Calculations on Y5As4Se (Immm) with r2SCAN yield an Y 4d partial density of states at the Fermi level per eV per Y atom of 0.30, an As 4s partial density of states at the Fermi level per eV per As atom of 0.001, an As 4p partial density of states at the Fermi level per eV per As atom of 0.056 and a Se 4p partial density of states at the Fermi level per eV per Se atom of 0.036.
Calculations on Ba2Au7Ga12 (P-3) with r2SCAN yield a Ba 5d partial density of states at the Fermi level per eV per Ba atom of 0.38, an Au 5d partial density of states at the Fermi level per eV per Au atom of 0.095, a Ga 4s partial density of states at the Fermi level per eV per Ga atom of 0.094 and a Ga 4p partial density of states at the Fermi level per eV per Ga atom of 0.38.
With r2SCAN, we obtain for Hf₂WPd (P4/mmm, tetragonal) a Hf 5d partial density of states at the Fermi level per eV per Hf atom of 0.50, a W 5d partial density of states at the Fermi level per eV per W atom of 0.85 and a Pd 4d partial density of states at the Fermi level per eV per Pd atom of 0.19.
Calculations on CaNbRh₂ (P4/mmm, tetragonal) with r2SCAN yield a Ca 3d partial density of states at the Fermi level per eV per Ca atom of 0.41, a Nb 4d partial density of states at the Fermi level per eV per Nb atom of 1.20 and a Rh 4d partial density of states at the Fermi level per eV per Rh atom of 0.57.
With r2SCAN, we obtain for YbTaH₇ (P2₁/m, monoclinic) an Yb 5d partial density of states at the Fermi level per eV per Yb atom of 0.008, an Yb 4f partial density of states at the Fermi level per eV per Yb atom of 1.54, a Ta 5d partial density of states at the Fermi level per eV per Ta atom of 0.029 and a H 1s partial density of states at the Fermi level per eV per H atom of 0.001.
With r2SCAN, we obtain for Ca6Ni2Cu (Immm) a Ca 3d partial density of states at the Fermi level per eV per Ca atom of 0.50, a Ni 3d partial density of states at the Fermi level per eV per Ni atom of 0.35 and a Cu 3d partial density of states at the Fermi level per eV per Cu atom of 0.056.
With r2SCAN+rVV10, we obtain for TbPo (Fm-3m) a Tb 5d partial density of states at the Fermi level per eV per Tb atom of 1.04 and a Po 6p partial density of states at the Fermi level per eV per Po atom of 0.081.
With r2SCAN+rVV10, we obtain for Ag₇SbTe₆ (R3, rhombohedral) an Ag 4d partial density of states at the Fermi level per eV per Ag atom of 0.16, a Sb 5s partial density of states at the Fermi level per eV per Sb atom of 0.21, a Sb 5p partial density of states at the Fermi level per eV per Sb atom of 0.14, a Te 5s partial density of states at the Fermi level per eV per Te atom of 0.010 and a Te 5p partial density of states at the Fermi level per eV per Te atom of 0.90.
With r2SCAN+rVV10, we obtain for Y₃ZrSb₄ (Cmmm, orthorhombic) an Y 4d partial density of states at the Fermi level per eV per Y atom of 0.28, a Zr 4d partial density of states at the Fermi level per eV per Zr atom of 0.90, a Sb 5s partial density of states at the Fermi level per eV per Sb atom of 0.004 and a Sb 5p partial density of states at the Fermi level per eV per Sb atom of 0.096.
With r2SCAN, we obtain for Ni6RhZn (P4/mmm) a Ni 3d partial density of states at the Fermi level per eV per Ni atom of 0.72, a Rh 4d partial density of states at the Fermi level per eV per Rh atom of 0.81 and a Zn 3d partial density of states at the Fermi level per eV per Zn atom of 0.009.
Calculations on Sc₆Ir₅Cu (Immm, orthorhombic) with r2SCAN yield a Sc 3d partial density of states at the Fermi level per eV per Sc atom of 0.33, an Ir 5d partial density of states at the Fermi level per eV per Ir atom of 0.20 and a Cu 3d partial density of states at the Fermi level per eV per Cu atom of 0.18.
Calculations on Ba₄Rh₃C₅ (C2/m, monoclinic) with r2SCAN yield a Ba 5d partial density of states at the Fermi level per eV per Ba atom of 0.25, a Rh 4d partial density of states at the Fermi level per eV per Rh atom of 0.54 and a C 2p partial density of states at the Fermi level per eV per C atom of 0.23.
With r2SCAN, we obtain for Ta₂Nb₃Mo₂ (C2/m, monoclinic) a Ta 5d partial density of states at the Fermi level per eV per Ta atom of 0.85, a Nb 4d partial density of states at the Fermi level per eV per Nb atom of 0.86 and a Mo 4d partial density of states at the Fermi level per eV per Mo atom of 0.55.
Calculations on YAuSi₂ (Cmcm, orthorhombic) with r2SCAN yield an Y 4d partial density of states at the Fermi level per eV per Y atom of 0.36, an Au 5d partial density of states at the Fermi level per eV per Au atom of 0.067 and a Si 3p partial density of states at the Fermi level per eV per Si atom of 0.20.
Calculations on Mg₄IrAg₂ (R-3m, rhombohedral) with r2SCAN yield an Ir 5d partial density of states at the Fermi level per eV per Ir atom of 0.47 and an Ag 4d partial density of states at the Fermi level per eV per Ag atom of 0.023.
With r2SCAN, we obtain for Zr₃Fe₅Co₃Al (R3m, rhombohedral) a Zr 4d partial density of states at the Fermi level per eV per Zr atom of 0.55, a Fe 3d partial density of states at the Fermi level per eV per Fe atom of 0.56, a Co 3d partial density of states at the Fermi level per eV per Co atom of 0.75 and an Al 3p partial density of states at the Fermi level per eV per Al atom of 0.39.